[DFT-HSE06] hexagonal La2O3, pair made of fluorine replacing oxygen and nitrogen replacing oxygen, charge -1, spin 1/2, on the O site with 6 La at a mean 2.73 Å and the O site with 4 La at a mean 2.39 Å, about Cs symmetry, nucleus: La with 6 O at 2.37 to 2.97 Å and 1 N at 2.40 Å, 3.82 Å from the atom with the most spin (remark: hardly checked against measurements for such a metal; this charge is never the stable one; the defect's images may have set the spin's place; the orbital term is left out, and may be large; the isotropic part lacks core polarization): isotropic part of the ¹³⁹La hyperfine tensor = -7.29 MHz, anisotropic ¹³⁹La hyperfine coupling constant b (A∥ = a + 2b) = 5.68 MHz